[r²SCAN+U] FeVO(PO4) in P-1: largest atomic moment = 3.50 μB, magnetisation = 0.00 T, lead of parallel spins over the best other order = -7 meV per magnetic atom
[r²SCAN+rVV10] orthorhombic sulfur(II) bromide in Fdd2: formation energy = 0.09 eV/atom
[DD-RSH-CAM with spin-orbit coupling] NaInTe2 in I-42d: calculated excess of the least direct gap over the band gap by DD-RSH-CAM = 0.00 eV
[r2SCAN] tetragonal NiCo2SiS4 in I-42m (remark: the magnetic order is undecided): largest atomic moment = 2.17 μB, magnetisation = 0.51 T, size of the spin polarisation at Fermi level = 100 %, lead of parallel spins over the best other order = -0.1 meV per magnetic atom